Q: What does DD-PBE0 on HSE06 geometries give for the complex formed by a B-for-Ga substitution and a Mn-for-Ga substitution (BGa–MnGa) in GaN (charge +2, spin 1, about Cs symmetry, nucleus: Ga with 4 N at 1.94 to 2.02 Å, 3.18 Å from the atom with the most spin, mean of 2 alike)?
A: The quadrupole coupling eQVzz/h of ⁶⁹Ga is 18.2 MHz and the net spin on the atom (in its Voronoi cell) is 0.006 electrons.